Calculated properties

| Compound | Case | Functional | Remark | Effective correlation energy U (charge +1) [eV] |
|---|---|---|---|---|
| oxygen interstitial close to the amorphous HfO2/amorphous InGaZnO4 interface | 1.4 Å from interface 1 in a-InGaZnO4, bonded to 1 O for q = +2 and to 1 Ga + 3 Zn for q = -2 | TASK | one site in one model; includes a wider rearrangement of the stack; the defect moves or rebonds away from this site; not converged with the cell's size; the same calculation in HSE06 missed its lab check | -1.28 |